Sr2Zr3O8 [C2/m, #12] was studied in rigid-ion Morse (force field) (remark: without LO-TO splitting), where its highest-frequency Γ mode without LO–TO splitting equals 760 cm⁻¹. The (100) surface plane of CdZn2Te3 [Cmc21, #36] (19.7 Å thick) was studied in HSE06, where its calculated VBM–CBM gap equals 2.28 eV. Within r2SCAN, V3GeO8 [Immm, #71] is found to have a reflectivity at 589 nm of 28.83 %, a real refractive index (589 nm) of 3.277, an optical extinction coefficient at a wavelength of 589 nm of 0.351, a real refractive index (193 nm) of 2.307 and an optical extinction coefficient at a wavelength of 193 nm of 1.213. Within HSE06, Au incorporated on the Cu sublattice (next to 3 Ca and 6 Mg) in CaMgCu [P31m, #157] (1 out of 18) is found to have a substitution energy of -1.46 eV. Within r2SCAN, the (11-20) surface plane of RuNi3Cu2 [P3m1, #156] (5.1 Å thick) is found to have a calculated VBM–CBM gap of 0.00 eV. BaNi3 [R-3m, #166] was studied in PBEsol (remark: without LO-TO splitting), where its highest-frequency Γ mode without LO–TO splitting equals 265 cm⁻¹. Within v2-sregTM, Cu5AsSe6 [C2/m, #12] is found to have a density of states N(E) averaged over approximately EF ± 0.4 eV of 0.487 states/eV per atom. Within r2SCAN, the neutral Al vacancy in Y3AuAl3Si2 [P31m, #157] (supercell of 54 atoms) is found to have a density of states N(E) averaged over approximately EF ± 0.4 eV of 0.406 states/eV per atom.